Calculations on the Al–Co complex (Al_Si–Co_i) in elemental silicon (charge 0, C3v symmetry, atom: the defect's Al, with 4 Si and 1 Co as neighbours) with r2SCAN (remark: further local modes may be missing) yield an Einstein wavenumber ν̃_E in the stiffest direction with the remaining atoms held fixed of 423 cm^-1, a middle principal Einstein frequency of the atom with the rest of the lattice held fixed of 290 cm^-1, a ν̃_E (softest axis, all other atoms fixed) of 290 cm^-1 and a single-atom vibrational wavenumber along the stiffest direction in a 64-site cell with all other atoms frozen of 429 cm^-1.
With r2SCAN, we obtain for F on O's site next to a vacancy of Si in alpha-quartz SiO2 (P3221) (charge 0, C1 symmetry, atom: the defect's F, with 1 Si as neighbours) an Einstein wavenumber ν̃_E in the stiffest direction with the remaining atoms held fixed of 747 cm^-1, a middle principal Einstein frequency of the atom with the rest of the lattice held fixed of 235 cm^-1 and a ν̃_E (softest axis, all other atoms fixed) of 210 cm^-1.
Calculations on the Li interstitial in baddeleyite-type hafnium dioxide (charge +1, C1 symmetry, atom: the defect's Li, with 5 O and 2 Hf as neighbours) with RPBE at r2SCAN's lattice yield an Einstein wavenumber ν̃_E in the stiffest direction with the remaining atoms held fixed of 694 cm^-1.
With PBEsol at r2SCAN's lattice, we obtain for Si on C's site next to vanadium (V, which isn't a vacancy) on Si's site in 4H-SiC (P63mc) (4H polytype, charge +1, C3v symmetry, atom: the defect's Si, with 3 Si and 1 V as neighbours) an Einstein wavenumber ν̃_E in the stiffest direction with the remaining atoms held fixed of 454 cm^-1.
Calculations on the H–H complex (H_i–H_i) in α-aluminium oxide (R-3c) (charge +2, C1 symmetry, atom: the other of the defect's two H, with 1 O as neighbours) with r2SCAN yield an Einstein wavenumber ν̃_E in the stiffest direction with the remaining atoms held fixed of 3160 cm^-1, a middle principal Einstein frequency of the atom with the rest of the lattice held fixed of 1221 cm^-1 and a ν̃_E (softest axis, all other atoms fixed) of 988 cm^-1.
With r2SCAN, we obtain for a P substitutional on Si in hafnium orthosilicate (I4_1/amd) (charge +1, D2d symmetry, atom: the defect's P, with 4 O as neighbours) an Einstein wavenumber ν̃_E in the stiffest direction with the remaining atoms held fixed of 808 cm^-1, a middle principal Einstein frequency of the atom with the rest of the lattice held fixed of 705 cm^-1 and a ν̃_E (softest axis, all other atoms fixed) of 705 cm^-1.
With r2SCAN, we obtain for Sn on Ge's site next to interstitial H in zinc-blende SiGe (F-43m) (an ordered alloy, charge -1, C3v symmetry, atom: the defect's H, with 1 Si as neighbours) (remark: the cell may be too small) an Einstein wavenumber ν̃_E in the stiffest direction with the remaining atoms held fixed of 1453 cm^-1, a middle principal Einstein frequency of the atom with the rest of the lattice held fixed of 789 cm^-1 and a ν̃_E (softest axis, all other atoms fixed) of 784 cm^-1.
Calculations on the Al–C complex (Al_In–C_O) in bixbyite indium sesquioxide (charge +4, C1 symmetry, atom: the defect's Al, with 3 O, 1 C and 2 In as neighbours) with r2SCAN (remark: further local modes may be missing) yield an Einstein wavenumber ν̃_E in the stiffest direction with the remaining atoms held fixed of 567 cm^-1, a middle principal Einstein frequency of the atom with the rest of the lattice held fixed of 553 cm^-1 and a ν̃_E (softest axis, all other atoms fixed) of 455 cm^-1.
With r2SCAN, we obtain for the C–H complex (C_O–H_i) in monoclinic zirconium oxide (charge +1, at a 3-fold site of O, C1 symmetry, atom: the defect's H, with 1 C and 1 Zr as neighbours) an Einstein wavenumber ν̃_E in the stiffest direction with the remaining atoms held fixed of 2995 cm^-1, a middle principal Einstein frequency of the atom with the rest of the lattice held fixed of 1309 cm^-1 and a ν̃_E (softest axis, all other atoms fixed) of 648 cm^-1.
Calculations on C on Si's site in β-Si3N4 (P63/m) (charge 0, Cs symmetry, atom: the defect's C, with 4 N as neighbours) with r2SCAN yield an Einstein wavenumber ν̃_E in the stiffest direction with the remaining atoms held fixed of 782 cm^-1, a middle principal Einstein frequency of the atom with the rest of the lattice held fixed of 766 cm^-1 and a ν̃_E (softest axis, all other atoms fixed) of 734 cm^-1.
With r2SCAN, we obtain for P on N's site next to interstitial H in wurtzite GaN (P63mc) (charge +1, Cs symmetry, atom: the defect's H, with 1 N and 1 Ga as neighbours) (remark: the structure may be metastable in r2SCAN) an Einstein wavenumber ν̃_E in the stiffest direction with the remaining atoms held fixed of 3199 cm^-1, a middle principal Einstein frequency of the atom with the rest of the lattice held fixed of 1072 cm^-1 and a ν̃_E (softest axis, all other atoms fixed) of 620 cm^-1.
With r2SCAN, we obtain for a F substitutional on O in indium gallium zinc oxide (P2/m) (Ga and Zn ordered in rows, charge +1, Cs symmetry, atom: the defect's F, with 1 Zn and 3 In as neighbours) an Einstein wavenumber ν̃_E in the stiffest direction with the remaining atoms held fixed of 345 cm^-1, a middle principal Einstein frequency of the atom with the rest of the lattice held fixed of 268 cm^-1 and a ν̃_E (softest axis, all other atoms fixed) of 247 cm^-1.
With r2SCAN, we obtain for Al on Zn's site in zinc-blende ZnSe (F-43m) (charge +1, Td symmetry, atom: the defect's Al, with 4 Se as neighbours) an Einstein wavenumber ν̃_E in the stiffest direction with the remaining atoms held fixed of 323 cm^-1, a middle principal Einstein frequency of the atom with the rest of the lattice held fixed of 323 cm^-1 and a ν̃_E (softest axis, all other atoms fixed) of 323 cm^-1.
With r2SCAN, we obtain for a F substitutional on O in sinoite (disilicon dinitride oxide) (charge +1, Cs symmetry, atom: the defect's F, with 2 Si as neighbours) an Einstein wavenumber ν̃_E in the stiffest direction with the remaining atoms held fixed of 462 cm^-1, a middle principal Einstein frequency of the atom with the rest of the lattice held fixed of 272 cm^-1 and a ν̃_E (softest axis, all other atoms fixed) of 233 cm^-1.
With r2SCAN, we obtain for the C–H complex (C_O–H_i) in ordered Hf0.5Zr0.5O2 (Pc) (polar orthorhombic phase, Hf and Zr in alternate (001) planes, charge +3, at a 3-fold site of O, C1 symmetry, atom: the defect's H, with 1 C, 1 Zr and 1 Hf as neighbours) (remark: the structure may be metastable in r2SCAN) an Einstein wavenumber ν̃_E in the stiffest direction with the remaining atoms held fixed of 2913 cm^-1, a middle principal Einstein frequency of the atom with the rest of the lattice held fixed of 1338 cm^-1 and a ν̃_E (softest axis, all other atoms fixed) of 1066 cm^-1.
Calculations on a Be substitutional on Ga in gallium(III) arsenide (charge -1, Td symmetry, atom: the defect's Be, with 4 As as neighbours) with r2SCAN yield an Einstein wavenumber ν̃_E in the stiffest direction with the remaining atoms held fixed of 453 cm^-1, a middle principal Einstein frequency of the atom with the rest of the lattice held fixed of 453 cm^-1 and a ν̃_E (softest axis, all other atoms fixed) of 453 cm^-1.
Calculations on a C substitutional on P in indium(III) phosphide (charge -1, Td symmetry, atom: the defect's C, with 4 In as neighbours) with r2SCAN yield an Einstein wavenumber ν̃_E in the stiffest direction with the remaining atoms held fixed of 514 cm^-1, a middle principal Einstein frequency of the atom with the rest of the lattice held fixed of 514 cm^-1 and a ν̃_E (softest axis, all other atoms fixed) of 514 cm^-1.
With RPBE at r2SCAN's lattice, we obtain for the C–S complex (C_N–S_N) in c-boron nitride (charge +1, Cs symmetry, atom: the defect's C, with 4 B as neighbours) an Einstein wavenumber ν̃_E in the stiffest direction with the remaining atoms held fixed (supercell of 96 sites, one k-point) of 984 cm^-1.
Calculations on the Ga–H complex (Ga_Ge–H_i) in rutile germanium oxide (P4_2/mnm) (charge 0, C1 symmetry, atom: the defect's H, with 1 O as neighbours) with r2SCAN yield an Einstein wavenumber ν̃_E in the stiffest direction with the remaining atoms held fixed of 3285 cm^-1, a middle principal Einstein frequency of the atom with the rest of the lattice held fixed of 1253 cm^-1 and a ν̃_E (softest axis, all other atoms fixed) of 818 cm^-1.
With r2SCAN, we obtain for the In–H complex (In_Sn–H_i) in rutile stannic oxide (charge 0, C1 symmetry, atom: the defect's H, with 1 O as neighbours) an Einstein wavenumber ν̃_E in the stiffest direction with the remaining atoms held fixed of 3326 cm^-1, a middle principal Einstein frequency of the atom with the rest of the lattice held fixed of 1149 cm^-1 and a ν̃_E (softest axis, all other atoms fixed) of 748 cm^-1.